Simulation summary

GGA-PBEsol run on tetragonal Rb2PoCl6 (I4/m), (1 0 1)-oriented surface, 11.9 Å thick film finished: electron affinity χ = 3.49 eV
GAM run on tetragonal CaZr4Zn5 (P4/mmm), (1 0 1)-oriented surface, 9.9 Å thick film finished: electron work function = 3.49 eV
v2-sregTM run on monoclinic molybdenum trichloride oxide (P21/c) finished: largest local magnetic moment (spin contribution) = 0.816 μB
HSE06 hybrid DFT run on monoclinic Li2LaBiSe4 (P2/m), P incorporated on the Se sublattice (PSe) (next to 2 Bi, 1 La and 3 Li), 1/16 substitution (remark: doubtful: it includes the strain energy of another functional's geometry) finished: substitution energy = 2.66 eV
HSE06 hybrid DFT run on orthorhombic In4Ga4As5Sb3 (Amm2), Te incorporated on the Sb sublattice (TeSb) (site 2 of 2), 1/6 substitution (remark: doubtful) finished: substitution energy = 0.23 eV
MGGAC run on tetragonal Sc5RhIn4 (P4/mmm) (remark: doubtful) finished: DOS near EF (about ±0.2 eV) = 0.716 states/eV per atom
r2SCAN meta-GGA run on tetragonal Co3Pt4Ni (I4/mmm) finished: formation energy = -0.15 eV atom⁻¹
HISS run on B20 nickel monosilicide (P213) finished: DOS near EF (about ±0.4 eV) = 0.224 states/eV per atom
MACE-MPA-0 (machine-learned potential) run on rhombohedral CdB2GeO6 (R-3), Zn incorporated on the Cd sublattice (ZnCd), 1/4 substitution finished: substitution energy = 0.03 eV
r2SCAN meta-GGA run on trigonal SrRhO6I (P312), neutral F interstitial (F(i)), 27-atom cell, chemical potentials of the pure elements finished: defect formation energy = -0.39 eV
GGA-PBEsol run on orthorhombic MgSc2In (Pmmm), neutral Sc vacancy defect (VSc), 32-atom cell, chemical potentials of the pure elements finished: defect formation energy = 1.75 eV
HSE06 hybrid DFT run on La2ScPt3Si4 (P-4m2), neutral La vacancy, 30-atom cell finished: DOS near EF (about ±0.4 eV) = 0.382 states/eV per atom